Simulation summary

r²SCAN predicts that neutral V_{In} (site 5 of 5) in In5Al3PSb7 (space group Pm) (32-atom cell, from the pure elements) (remark: doubtful) has a formation energy of 2.48 eV.
PET-OMAD-S+D3(BJ) (machine-learned potential) gives Bi2I5Br (space group P1) a volume of 36.8 Å³ per atom.
HSE gives the (110) surface of BaScAgS2Se (space group Cmcm) (11.5 Å film) a calculated band gap of 2.43 eV.
LDA predicts that the (110) surface of YAl (space group Pm-3m) (7.6 Å film) has a density of states within about 0.2 eV of the Fermi level of 1.146 states/eV per atom.
HSE gives the tantalum germanide TaGe (space group P2_13) a density of states within about 0.2 eV of the Fermi level of 0.271 states/eV per atom.
HSE12 predicts that a (100) surface slab of calcium aluminum telluride CaAl2Te4 (about 12 Å thick (on the ordered crystal's own axes)) has a calculated smallest direct gap of 2.603 eV.
HSEsol predicts that MgZn2F6 (space group P-31m) has a calculated band gap of 6.74 eV.
GGA-PBEsol predicts that the (11-20) surface of CuGaTe2 (space group P3m1) (8.5 Å film) has an electron affinity of 4.05 eV.
r²SCAN gives the (100) surface of sodium chromium oxide Na3CrO4 (space group I-42m) (10.0 Å film) a surface energy of 0.67 J/m².
MACE-MPA-0 (machine-learned potential) predicts that Cd substituting for Cu in SrCuBi (space group P63/mmc) (1 in 8) has a substitution energy of 0.12 eV.
r²SCAN+SOC predicts that the tantalum tungsten silicide Ta2WSi2 (space group P4/mbm) (remark: doubtful: it includes the strain energy of another functional's geometry) has a formation energy of -0.45 eV per atom.
GGA-PBEsol predicts that the (101) surface of Y-V-Al compound YV2Al4 (space group I4/mmm) (4.1 Å film) has a surface energy of 1.84 J/m².
PET-OMat-S (machine-learned potential) predicts that a neutral Ge vacancy (site 6 of 8) in SnGe8Si3 (space group Cm) (24-atom cell, from the pure elements) (remark: doubtful: a label or description may not fit the structure that was computed) has a formation energy of 2.31 eV.
r²SCAN+SOC gives a neutral Mg vacancy (site 4 of 4) in Mg3Y2 (space group P4/mmm) (40-atom cell) a density of states within about 0.4 eV of the Fermi level of 0.831 states/eV per atom.
rMGGAC gives Pt_{Ir} in A15 Nb3Ir (25% Pt) a density of states within about 0.4 eV of the Fermi level of 0.786 states/eV per atom.
r²SCAN gives a neutral Ti-on-Ru antisite (next to 4 Al, 1 Nb and 3 Ti) in Ti2NbRu6Al3 (space group C2/m) (24-atom cell) a mean outward shift of the defect site's first shell of neighbours of 0.093 Å and a largest shift of a host atom of 0.130 Å.